Simulation summary

At the WC level, half-Heusler PtTiGe (+2% uniaxial strain along [001], other dimensions held) shows a min. optical phonon freq. at Γ (imag. as negative) of 189.7 cm^-1. At the PET-OMat-S (machine-learned potential) level, MnIrCoGe (space group F-43m) (at 3 GPa) shows a min. optical phonon freq. at Γ (imag. as negative) of 170.4 cm^-1. At the r²SCAN level, cubic GaCuAgSc (space group F-43m, #216) shows a min. optical phonon freq. at Γ (imag. as negative) of 106.4 cm^-1. At the r2SCAN+D4 level, tetragonal TlLi<sub>2</sub>PO<sub>4</sub> (space group I-42m, #121) shows a min. optical phonon freq. at Γ (imag. as negative) of 51.83 cm^-1, an average ε<sub>∞</sub> of 3.472, a polarization-averaged long-wavelength refractive index of 1.863 and a Δn (n<sub>e</sub> − n<sub>o</sub>) of -0.018.